Simulation summary

Rh(CH2CHCH2)(CO)2* → Rh(CH2CHCH2)(CO)* + CO* on Rh(211) was studied in r²SCAN+rVV10//rev-vdW-DF2 (remark: the same calculation in rev-vdW-DF2 missed its lab check; the slab's lower magnetic state isn't used), where its E_TS − E_IS, with the adsorbed reactant as initial state equals 0.13 eV and its transition-state energy relative to the gas-phase reactant equals -4.77 eV.
The reaction B2H6(g) → BH3* + BH3(g) (dissociative adsorption) at the two atoms of one dimer (bare Ge and bare Ge) on otherwise H-covered Si(001)-2×1, with its top two layers of Ge (surface cell area 2.36 nm²) was studied in HSE06-D3(BJ)//r²SCAN+rVV10 (remark: not checked against measurements), where its E_ads of the unreacted molecule (negative = bound) equals -0.43 eV and its reaction energy ΔE, separated reactants → separated products equals 0.67 eV.
a threefold-coordinated Si atom with one dangling bond and three C neighbours, near the interface between SiO2 and the polar (0001) and (000-1) faces of 4H-SiC (model no. 3) (0.7 Å from the SiO2/4H-SiC(0001) Si-face interface (interface 1), on the 4H-SiC side) was studied in TASK (remark: one site in one model; shallow levels aren't counted), where its favoured charge state with the Fermi energy at the 4H-SiC VBM equals 1 e and its stable charge q for a Fermi energy at the 4H-SiC conduction-band edge equals -1 e.
an extra Zn atom in porous organosilicate glass (SiCOH) with two methyl groups to three Si (in charge state 0, mean value across supercells) was studied in HSE06 on r²SCAN geometries (remark: not checked against measurements; the glass is a bond-switching model), where its diffusion barrier for 10 Å of travel starting at the global-minimum site equals 0.04 eV.
Within PBEsol (partly with r²SCAN force constants) + T-matrix and Boltzmann transport, a niobium dopant on an indium site (Nb_{In}) in InP (defects of charge +2 at 1 × 10²⁰ cm⁻³, no scattering by free electrons or holes) (remark: the same calculation in r2SCAN missed its lab check on dopants that give free carriers; the defect's scattering is probably a little low; from a small supercell, whose images affect the defect strongly) is found to have a lattice contribution to the thermal conductivity at 200 K of 27.4 W/mK, a lattice contribution to the thermal conductivity at 400 K of 15.7 W/mK and a lattice contribution to the thermal conductivity at 600 K of 11.0 W/mK.
Within rev-vdW-DF2, CHCCHCHCO* → CCHCHCO* + CH* on Mo(110) (remark: this method missed its lab check) is found to have an E_TS − E_IS, with the adsorbed reactant as initial state of 0.82 eV.
Within r2SCAN, the Σ31 (651)[-111] symmetric tilt grain boundary in CsCl-type IrAl (remark: not checked against measurements) is found to have a work of separation into two free surfaces of 3.10 J/m2.
Within r2SCAN, O-vacancy defect in a-In-Ga-Zn-O of metal composition In:Ga:Zn = 1:3:6 (atomic) (site-averaged value) (remark: a learned potential made the glass; not checked against measurements; the RPA puts such levels lower in energy; some of its traps are shallow in r2SCAN, and may ionise in a larger cell) is found to have a (0/2+) CTL below the CBM of -0.14 eV, an E_C − ε(+2/0) after any downhill hop in each charge state of -0.20 eV and a thermodynamic +2/0 transition level measured down from the CBM, both charges on a single site of 0.00 eV.
Within r2SCAN, an O atom (bonded to 3 In; 3.25 Å from the defect) at interstitial H (charge -1; as a hydroxyl; nearest metals In at 2.7 Å, In at 2.8 Å, In at 2.8 Å, Ga at 2.8 Å and Ga at 2.9 Å) in low-density non-crystalline InGaZnO4 (mass density 4.75 g/cm³) (remark: not checked against measurements; a learned potential made the glass; it may ionize in a larger cell; metals trap two of the electrons, and in HSE06 such forms are almost never as stable as charge +1; includes a lasting rearrangement of the glass; without the cell's charged background, about 0.2 eV higher per unit of positive charge; with the core hole its sign may differ) is found to have an initial-state ΔBE(O 1s) vs. the O mean in the defect-free film of -0.44 eV and an O 1s binding energy shift without final-state effects, relative to the same atom in the absence of the defect of -0.17 eV.
Within ωB97M-V/SMD//B3LYP-D4 with 12 explicit outer waters, the aqueous [Ga(HO2)(OH)(H2O)4]⁺ ion (octahedral, singlet, ligand bound by 1 O, protonated at O; ligand, in any protonation state: peroxide) is found to have a net IAO charge on the outer-sphere waters of 0.34 e.
Within HSE06, interstitial Ag in wurtzite AlN [P63mc] (in the lowest form on its migration path) (remark: not checked against measurements) is found to have a lowest principal value of the force dipole tensor at defect charge q = +1, Fermi level at the top of the valence band (positive when it dilates the crystal) of 17.0 eV, an elastic dipole tensor, middle principal component, q = +1, E_F at VBM, positive if the defect expands the lattice of 18.3 eV and a maximum eigenvalue of the elastic dipole tensor P_ij for q = +1 and E_F = E_VBM (positive = expansive) of 31.6 eV.
a pair of neutral B and Sc atoms in vacuum (lowest-lying electronic state obtained) was studied in scalar-relativistic r²SCAN, where its energy separation of the two lowest-lying electronic configurations found at an internuclear distance of 0.35 Å equals 0.68 eV, its energy separation of the two lowest-lying electronic configurations found at an internuclear distance of 1.4 Å equals 0.62 eV, its energy separation of the two lowest-lying electronic configurations found at an internuclear distance of 1.5 Å equals 0.32 eV, its energy separation of the two lowest-lying electronic configurations found at an internuclear distance of 1.6 Å equals 0.02 eV and its energy separation of the two lowest-lying electronic configurations found at an internuclear distance of 1.8 Å equals 0.26 eV.
Within r²SCAN+rVV10, a substrate-free HfO2 film with a thickness of 6 cation layers, cut parallel to the (001) plane of the polar Pca21 crystal (polar c axis, NH2⁻ groups added to the positive face and H⁺ ions to the negative face, 1 of each per 26 Å² surface cell) (remark: not checked against measurements) is found to have a film-center polar displacement along the bulk polar direction divided by the bulk polar displacement of 110 %, a magnitude of the in-plane cation–anion polar displacement at the film center of 0.009 Å and a relative cation–anion displacement at the centre of the film (positive for cations shifted towards the positive surface) of 0.316 Å.
the gas-phase reaction AlH(CH3)2 + H2O2 → Al(CH3)2(OOH) + H2 was studied in ωB97M-V//ωB97X-D3(BJ) (remark: this method missed its lab check on activation energies), where its enthalpy of activation at 298 K (singlet pathway, from separated reactants) equals -22.8 kJ mol⁻¹.
the gas-phase reaction RuCpCl(CO)2 → RuCl(CO)2 + Cp was studied in ωB97M(2)//PBE0-D3(BJ) (remark: not checked against measurements; far from the other functionals), where its BDE_298 equals 388.2 kJ mol⁻¹.
Within RPBE//rev-vdW-DF2, the reaction Sc(acac)2* + H* → Sc(acac)* + Hacac* on Al/Sc-terminated Al3Sc(111) (Hacac: acetylacetone (enol), acac: acetylacetonate) (remark: the saddle is only one stage's, and another may be higher; the barrier may be too low, as DFT didn't follow the whole path; DFT didn't follow the whole path; the saddle is mainly another motion than the bond's breaking) is found to have a ΔE‡ from the separately adsorbed reactants of 1.68 eV.